Simulation summary

[PBE+D3(BJ)] calcite LuBO3 in R-3c, +2% biaxial strain in the (0001) plane: me* = 0.44 m0
[GGA-PBE] Cd2SSe in Cm, sheared by +1.5% between the [100] and [010] axes: me* = 0.09 m0
[GGA-PBEsol] tin tungsten oxide SnWO5 in Pm, under biaxial strain of +1% in the (001) plane (remark: doubtful): me* = 0.48 m0
[GGA-PBE] hafnium titanium oxide HfTiO4 in R-3m, under 20 GPa pressure: me* = 0.89 m0
[rev-vdW-DF2] MnNiP2S6 in C2 (remark: doubtful: the gap is so narrow that the bands may be inverted): me* = 1.10 m0
[GGA-PBE] lead aluminum titanium oxide PbAl2TiO6 in R32: me* = 1.63 m0
[GGA-PBEsol] barium hafnium lead oxide Ba2HfPbO6 in P4/mmm (remark: doubtful): me* = 0.27 m0
[GGA-PBE] mullite-type Bi2Al4O9, under biaxial strain of +1% in the (001) plane: me* = 0.58 m0
[GLLB-SC] WS2 in P63/mmc, +0.75% uniaxial strain along [1-100] (remark: doubtful): me* = 0.54 m0
[GGA-PBE] cubic BaZrO3 in Pm-3m: me* = 0.50 m0
[GGA-PBEsol] Na5AlSe2S2 in P21: me* = 0.25 m0
[TASK] Zr3Se2S4 in P-1, under biaxial strain of -0.5% in the (001) plane (remark: doubtful): me* = 0.62 m0
[PBE+U] indium copper oxide InCu7O4 in P2/m, under biaxial strain of +1.5% in the (100) plane: me* = 0.28 m0
[revPBE] CSi2O6 in C2: me* = 0.59 m0
[revPBE] scandium gallium aluminum nitride ScGaAlN3 in I4mm, under biaxial strain of -3% in the (001) plane: me* = 0.24 m0
[GGA-PBE] Li2ZrTeO6 in R3, under biaxial strain of -1.6% in the (0001) plane: me* = 0.81 m0
[LDA+U] titanium tungsten oxide TiWO5 in I4mm (remark: doubtful): me* = 0.38 m0
[PBE+D3(BJ)] CaCO3 in Pnma, under biaxial strain of +1% in the (010) plane: me* = 1.40 m0
[PBE+D3(BJ)] indium sulfide InS in P-6m2: me* = 0.14 m0; vs measured: InS (orthorhombic, Pnnm): electron mass 0.4 m_e
[DFT-LDA] tin lead hafnium oxide SnPbHf2O6 in Amm2, (010) biaxial strain, ε∥ = +2%, ε⊥ = 0: me* = 0.36 m0
[r²SCAN] Al3As2Sb in I-4m2 (remark: doubtful): me* = 0.34 m0
[r2SCAN+rVV10] scandium yttrium aluminum nitride Sc3YAlN5 in R3m: me* = 0.28 m0
[GGA-PBE] barium lead zirconium oxide BaPbZr2O6 in Cm: me* = 0.66 m0
[mBJ] potassium sodium magnesium fluoride KNaMgF4 in I4mm, (001) biaxial strain, ε∥ = -3.6%, ε⊥ = 0: me* = 0.64 m0